DFT results

Calculations on Cd<sub>2</sub>Cs<sub>2</sub>SSe<sub>2</sub> (space group #12) (+1% biaxial strain in the (100) plane) with evGW@r2SCAN yield a computed lowest direct band-gap energy E<sub>dir</sub> of 3.016 eV.
With r2SCAN+rVV10+SOC, we obtain for Hg<sub>5</sub>Be<sub>3</sub>S<sub>6</sub>Se<sub>2</sub> (space group #156) (remark: doubtful: the gap is so narrow that the bands may be crossed or inverted) a computed lowest direct band-gap energy E<sub>dir</sub> of 0.088 eV.